Calculated properties

Compound & Case & Method & Remark & Thermodynamic transition level ε(+3/+2) relative to the valence band maximum of amorphous In$_2$O$_3$ [eV] \\
\hline
oxygen vacancy with incorporated sulfur near the interface between amorphous HfO$_2$ and the amorphous In$_2$O$_3$ beneath it & 5.4 Å from interface 1 on the amorphous HfO$_2$ side & HISS & one site in one model; a metastable level in HSE06; includes a wider rearrangement of the stack; an unsure charge correction; the same calculation in HSE06 missed its lab check & 1.73 \\